Q: What does PBEsol give for SrBaRaSe3 (space group C2/m, no. 12) (remark: doubtful: it relaxed to a cell whose proportions differ from the given one's by over 8%)?
A: The hole mass (harmonic mean over directions) is 0.439 m_e, the shear modulus (Hill average) is 23.20 GPa, the Young's modulus (Hill average) is 58.38 GPa, the highest zone-centre vibration of the computed cell is 163.1 cm⁻¹, the energy of mixing from RaSr2Se3 and RaBa2Se3 in the P-3m1 structure is 9.783 meV/atom and the Poisson's ratio (Hill average) is 0.258.

Task: estimate the PBEsol result for Cd5PbS6 (space group R3, no. 146).
Answer: hole mass (harmonic mean over directions) 1.301 m_e, shear modulus (Hill average) 11.55 GPa, Young's modulus (Hill average) 32.21 GPa, elastic constant C11 72.44 GPa and elastic constant C12 50.55 GPa

Task: estimate the optB86b-vdW result for Pb3Sn2SeTe4 (space group R3m, no. 160) (remark: doubtful).
Answer: hole mass (harmonic mean over directions) 0.100 m_e

Task: estimate the r²SCAN+D3(BJ) result for P4Se4Br3Cl (space group Cm, no. 8).
Answer: hole mass (harmonic mean over directions) 1.213 m_e

Q: What does PBEsol give for CdZn4S3Te2 (space group R3m)?
A: The hole mass (harmonic mean over directions) is 0.220 m_e, the shear modulus (Hill average) is 24.52 GPa, the Young's modulus (Hill average) is 64.76 GPa, the elastic constant C11 is 94.12 GPa and the elastic constant C12 is 44.37 GPa.

Q: What does r²SCAN give for HgZn4Te4S (space group I-4)?
A: The hole mass (harmonic mean over directions) is 0.242 m_e, the shear modulus (Hill average) is 24.02 GPa, the Young's modulus (Hill average) is 62.42 GPa, the elastic constant C11 is 78.57 GPa, the elastic constant C12 is 35.15 GPa and the elastic constant C13 is 41.59 GPa.

Q: What does LDA give for K2NaLiS2 (space group P-4m2) (remark: doubtful)?
A: The hole mass (harmonic mean over directions) is 1.201 m_e.

Q: What does LDA give for Ag4IClBr2 (space group I-4, no. 82)?
A: The hole mass (harmonic mean over directions) is 0.479 m_e.

Q: What does r²SCAN+D3(BJ) give for SrTa2S4O2 (space group C2)?
A: The hole mass (harmonic mean over directions) is 1.015 m_e.

Task: estimate the r²SCAN result for Cu2YLaO2Te2 (space group P4mm, no. 99).
Answer: hole mass (harmonic mean over directions) 0.466 m_e, elastic constant C11 158.0 GPa, elastic constant C12 43.27 GPa, elastic constant C13 52.22 GPa and elastic constant C33 94.95 GPa

Q: What does TASK give for InAlK2O4 (space group P2/m, no. 10) (remark: doubtful)?
A: The hole mass (harmonic mean over directions) is 1.534 m_e.

Q: What does TM give for AlHfTaO6 (space group P42nm)?
A: The hole mass (harmonic mean over directions) is 1.911 m_e.